According to DFT-PBEsol, the MgCdS2(110) surface (P4/mmm, No. 123) (10.6 Å film) has a mean nearest-neighbour (NN) spacing of 2.595 Å, a slab thickness d between the centres of the outermost atoms of 8.297 Å and a shortest nearest-neighbor distance of 2.500 Å.

At the DFT-PBEsol level, a neutral Li interstitial in Hg2ZnTe3 (C2) (24-atom cell) shows a maximum host-atom displacement of 0.602 Å.

At the LAK level, aluminum-site zinc (site 2 of 2) in Al5GaN6 (P31m, No. 157) (20% Zn) shows a cell spin magnetic moment of 0.994 μB and a max. atomic spin moment m_s of 0.198 μB.

At the DFT (LDA) level, cubic BaTiO3 shows a computed bandgap of 1.78 eV. Measurements on it find a band gap of 3.41 eV (thermal gap from high-temperature equilibrium conductivity (above 600 C), conductivity minimum vs PO2).